Calculated properties

Formula	Symmetry	System	Method	E_vac − EF [eV]
Sc2PdAl	P4/mmm	(101) surface	DFT (r2SCAN)	3.60
Mo2Be	I4/mcm	(301) surface	DFT (r2SCAN)	4.14
Zr₄AuIn₃(110)	P4/mmm, #123	-	r2SCAN+rVV10	3.97
Hf₂CS MAX phase(0001)	P6₃/mmc, #194	-	DFT (r2SCAN)	5.19
YMg₄Pd(100)	Pmma, #51	-	DFT (r2SCAN)	3.34
SrCu₃Si₂(213̄1)	P6/mmm, #191	-	DFT (r2SCAN)	3.36
Pr₂Rh₂Cu(010)	Cmce, #64	-	DFT (r2SCAN)	2.75
Sc₄GeS₂(100)	I4/mmm, #139	-	DFT (r2SCAN)	3.38
Co₂VAl(331)	Fm3̄m, #225	-	DFT (r2SCAN)	4.23
Ti4WIr3	I4/mmm	(116) surface	DFT (r2SCAN)	4.25
Y₄As₃(011̄5)	R3̄m, #166	-	r2SCAN+rVV10	3.27
ScPt₂Si(130)	Cmcm, #63	-	r2SCAN+rVV10	4.44
InGaBi₂(112)	P4̄m2, #115	-	DFT-PBEsol	4.05
YOsB₂(210)	Pnma, #62	-	DFT (r2SCAN)	3.88
La₃Ag₂Zn₂Si₄(110)	Immm, #71	-	DFT (r2SCAN)	3.61
CaPtIn2	Cmcm	(010) surface	DFT (r2SCAN)	3.03
Cu₂SnSe₂S(010)	Cmc2₁, #36	-	DFT (r2SCAN)	5.11
Hf5O2	C2/c	(20-1) surface	DFT (r2SCAN)	4.27
CrRh3	Pm-3m	(111) surface	DFT (r2SCAN)	4.83
Cu₂ZnMnTe₄(102)	I4̄2m, #121	-	DFT (r2SCAN)	5.47
Sc₃Se₄(111)	Cmmm, #65	-	DFT (r2SCAN)	4.02
BaSn₃(303̄1)	P6₃/mmc, #194	-	DFT (r2SCAN)	3.07
ThCu₄Al₈(310)	I4/mmm, #139	-	DFT (r2SCAN)	4.18
Ti₃Si(201)	P4₂/n, #86	-	DFT-PBEsol	3.69
CrB-type MnB(101)	-	-	DFT (r2SCAN)	4.87
Sc₅GeSe₅(001)	C2/m, #12	-	DFT (r2SCAN)	4.31
Ca₃Pd₂Ga₂(100)	Pbcm, #57	-	DFT (r2SCAN)	2.89
TiTa₆Nb₂(202̄3)	P3̄m1, #164	-	DFT (r2SCAN)	3.68
TaGa₂(012)	Pnma, #62	-	DFT (r2SCAN)	4.39
Ti₃CSe(010)	Cmcm, #63	-	DFT (r2SCAN)	4.32
Ag₂HfIn(331)	Fm3̄m, #225	-	DFT (r2SCAN)	4.50
Nd₃Rh₇Sb₄(100)	C2/m, #12	-	DFT (r2SCAN)	3.87